Simulation summary

| Formula | Symmetry | Case | Functional | E_surf [J/m2] |
|---|---|---|---|---|
| BeSnAsP (201̄) surface | Cc | - | r2SCAN+rVV10 | 1.06 |
| Ag₂HgGeSeS₃ (010) surface | P1 | - | r2SCAN+rVV10 | 0.45 |
| Cu2ZrTe3 | C2/m | (40-1) surface | r2SCAN | 0.23 |
| Ca2Ge3O8 | C2/m | (021) surface | r2SCAN | 0.99 |
| Sc₂Ni₁₂P₇ (202̄1) surface | P6̄ | NSP calculation | r2SCAN | 1.54 |
| Zr₅CuBi₃ (213̄0) surface | P6₃/mcm | - | r2SCAN+rVV10 | 1.43 |
| YPd₂Si₂ (103) surface | I4/mmm | - | r2SCAN | 1.37 |
| Pt₅B₂ (111̄) surface | C2/c | - | r2SCAN+rVV10 | 1.95 |